crystal & case & method & remark & calculated centroid of the majority-spin Ge s-derived in-gap level, measured from the valence band maximum [eV] & calculated lower band edge of the majority-spin Ge s defect band within the gap, above E$_V$ [eV] & calculated top of the spin-majority Ge s states within the gap relative to the valence band maximum [eV] & occupation of the majority-spin Ge s level in the band gap [%] & Ge weight of the majority-spin Ge s gap level [%] \\
\hline
InAlP2 (P-4m2) with Ge on 3.12% of the In sites (3.4×10²⁰ cm⁻³) & ordered alloy, periodic array of neutral dopants, at the undoped r2SCAN lattice, no spin-orbit coupling & DFT-r2SCAN & not checked against measurements & 1.61 & 1.33 & 1.71 & 85 & 27 \\
crystalline InAlP$_2$ (P-4m2) with 3.4×10²⁰ cm⁻³ of Ge impurities at 3.12% Al-site occupancy & ordered alloy, periodic array of neutral dopants, at the undoped r2SCAN lattice, no spin-orbit coupling & DFT-r2SCAN & not checked against measurements & 1.55 & 1.32 & 1.63 & 95 & 28 \\